Simulation summary

According to DFT (r2SCAN), Sr3ZrSi2O9 (space group P-3m1) has a ΔHf of -3.22 eV/atom. According to DFT (r2SCAN), VRhGa2 (space group P4/nmm) has a ΔHf of -0.46 eV/atom. According to r2SCAN+rVV10, HgAl2S4 (space group P-42c) has a ΔHf of -0.96 eV/atom. At the DFT-PBEsol level, Mg4Cr3TiN8 (space group R-3m) shows a ΔHf of -0.91 eV/atom. According to DFT (r2SCAN), CsC8 (space group P6/mmm) has a ΔHf of -0.08 eV/atom. Experimentally, CsC8 (phase not stated) has a formation enthalpy of -20.2 kcal/mol, or -0.0973 eV/atom (298 K). At the r2SCAN+rVV10 level, NaGeSi2As3 (space group C2/m) shows a ΔHf of -0.22 eV/atom. At the DFT (r2SCAN) level, RhV3O9 (space group P63/mmc) shows a ΔHf of -2.17 eV/atom. At the DFT (r2SCAN) level, Sc7Ga(AsO4)8 (space group I-42m) shows a ΔHf of -2.34 eV/atom.